Within DFT (r2SCAN), the (11-20) face of trigonal AsAuSn (space group #156) (9.8 Å thick) is found to have an average distance from each atom to its closest neighbor of 2.667 angstrom, a slab thickness between the outermost nuclei of 7.834 angstrom and a shortest interatomic distance d_min of 2.586 angstrom.

Zr5GaSn2 (space group C2/c) was studied in r2SCAN+SOC, where its N(E) within ~0.4 eV of EF equals 0.885 states/eV per atom.

Within DD-RSH-CAM, rhombohedral Cl6IRb (space group #166) is found to have an optical transition energy (median) of 6.393 eV.

A neutral Ti vacancy in Al4Ti2C5 (space group R-3m) (33-atom cell, from the pure elements) was studied in OFR2 (remark: doubtful: it includes the strain energy of another functional's geometry), where its formation energy equals 7.7 eV.

Within mBJ, a neutral P-site vacancy in tetragonal Li5PS (space group #123) (simulation box of 56 atoms) is found to have a calculated widest band gap in the vicinity of the Fermi level of 1.461 eV and a calculated energy separation between the highest filled and lowest empty states of 0.000 eV.

Within hybrid DFT (HSE06), a Sb-for-Se substitution (site 1 of 2) in orthorhombic Cu3PS2Se2 (space group #31) (1 in every 8 substituted) is found to have a calculated widest band gap in the vicinity of the Fermi level of 0.484 eV, a calculated energy separation between the highest filled and lowest empty states of 0.484 eV, a net spin magnetization integrated over the cell of 1 μ_B and a largest local spin magnetic moment μ_spin of 0.365 μ_B.

Within r2SCAN+rVV10, Sb substituting for Te in MoSeTe (space group P63mc) (12.5% Sb) is found to have a calculated energy separation between the highest filled and lowest empty states of 0.000 eV.

Within vdW-DF, the (100) surface of Zr2BN (space group Cmcm) (8.3 Å film) is found to have a N(E) within ~0.2 eV of EF of 0.517 states/eV per atom.

A P-for-Se substitution (site 1 of 2) in orthorhombic PtSe4Y5 (space group #69) (1 in every 12 substituted) was studied in BEEF-vdW, where its N(E) within ~0.4 eV of EF equals 0.566 states/eV per atom.

Within DFT (PBEsol), a neutral P vacancy in CrVP2O8F2 (space group P-1) (28-atom cell) is found to have a net spin magnetization integrated over the cell of 1 μ_B and a largest local spin magnetic moment μ_spin of 0.771 μ_B.

Within BEEF-vdW, the (010) face of monoclinic S6Sc5Y (space group #12) (11.0 Å thick) (remark: doubtful) is found to have a N(E) within ~0.2 eV of EF of 0.518 states/eV per atom.

tetragonal FeIrLaSi2 (space group #119) was studied in DFT (PBEsol), where its wavenumber of the lowest-lying optical phonon at the Brillouin zone centre (negative if imaginary) equals 128.8 cm⁻¹.

Within r2SCAN+SOC, the (110) face of tetragonal AuTi4Zn (space group #123) (4.2 Å thick) is found to have a calculated bandgap energy of 0.0 eV.

Within rVV10, HfTiSSe3 (space group P3m1) is found to have a N(E) within ~0.4 eV of EF of 0.342 states/eV per atom.

The (010) face of monoclinic Al2Ca2Ga (space group #12) (6.7 Å thick) was studied in hybrid DFT (HSE06), where its N(E) within ~0.2 eV of EF equals 0.314 states/eV per atom.

Within DFT (PBEsol), neutral interstitial B in rhombohedral C5Hf2MoTi2 (space group #166) (simulation box of 40 atoms) is found to have a N(E) within ~0.4 eV of EF of 0.287 states/eV per atom.

Within vdW-DF, a Sn-for-In substitution in hexagonal ordered Mg2PtIn0.5Al0.5 (space group #187) (1 in every 4 substituted) (remark: doubtful) is found to have a N(E) within ~0.4 eV of EF of 0.260 states/eV per atom.

A Lu-for-Te substitution (site 3 of 3) in monoclinic As2Te3 (1 in every 18 substituted) was studied in vdW-DF2 (remark: doubtful: it includes the strain energy of another functional's geometry), where its energy of substitution equals -1.5 eV.

Within DFT (PBEsol), orthorhombic B2InV5 (space group #71) is found to have a bulk elastic modulus of 180 GPa.

Pb substituting for Cu in CuO (space group P42/mmc) (12.5% Pb) was studied in DFT (r2SCAN), where its N(E) within ~0.4 eV of EF equals 0.511 states/eV per atom.

Ti2ZnAl3 (space group Cmmm) was studied in DFT (PBEsol), where its Debye temperature from elastic constants equals 574.4 K.

Within HSE12s, Ag substituting for Cu in IrCu2Al4 (space group Cmmm) (25% Ag) is found to have a N(E) within ~0.4 eV of EF of 0.197 states/eV per atom.

Within DFT (PBEsol), a Ru-for-Ge substitution in orthorhombic GeO3Zn (space group #62) (1 in every 8 substituted) (remark: doubtful: two programs disagree under PBEsol) is found to have a largest local spin magnetic moment μ_spin of 1.144 μ_B.

Within PBEsol+SOC, the (11-20) surface of La2CoAlO6 (space group R-3) (5.4 Å film) (remark: doubtful) is found to have an electron affinity χ of 4.9 eV.